Computed values

* Co1 O6 P2 (C2/c, #15): r2SCAN+rVV10 γ (most stable face and termination) 0.81 J m⁻²
* Ag2 Se3 Sn1 (Cc, #9), interstitial H atom (Hᵢ): r2SCAN+rVV10, against HSE06's band edges formation energy of H_i⁺ at the VBM 0.63 eV
* Pb6GeO8 (P63mc): r2SCAN V/N 21.1 Å³/atom
* Cu1 P1 Se1 (Pnma, #62): HSE06 theoretical VBM–CBM gap 0.00 eV
* B8 Ni1 Rh18 Zn10 (P4/mbm, #127): r2SCAN (remark: the magnetic order is undecided) site magnetic moment (max.) 1.06 μ_B, net magnetization 0.05 T, abs(P(E_F)) 5 %, energetic preference for ferromagnetism over the lowest-lying alternative ordering 4 meV per magnetic atom
* BaHfN2 (P4/nmm): PBEsol ΔE_f -1.44 eV per atom
* Sr5 Tl3 (I4/mcm, #140): r2SCAN theoretical density 5.55 g cm⁻³, signed distance to the hull of all other phases (positive above) 17 meV atom⁻¹, cohesive energy per atom 2.32 eV per atom, density of states at the Fermi level 0.61 per eV per atom
* Be1 Cu2 Ge1 Te4 (I-4, #82): the study of doping limits (r2SCAN, against HSE06's band edges) n-type pinning energy below the CBM 0.194 eV, E_F − E_V at the p-type doping limit -0.15 eV